Crystal & Space group & Case & Method & Remark & Thermodynamically stable defect charge state at the core, midgap Fermi level [e] & Most stable charge state in the bulk with the Fermi level at mid-gap [e] & +2/0 charge-state transition energy at the dislocation core, referenced to the bulk valence band edge [eV] & +2/0 charge-state transition energy in the bulk crystal, away from the dislocation, referenced to the bulk valence band edge [eV] \\
\hline
GaP & F-43m & interstitial Zn at the Ga core of the 30° Shockley partial, Burgers vector 1/6⟨112⟩, line along ⟨110⟩, glide plane (111), core structure: glide set, with its core atoms paired along the line, one defect per 15.4 Å of line & HSE06 on r2SCAN geometries & not checked against measurements & 0.00 & 2 & 1.10 & 1.26 \\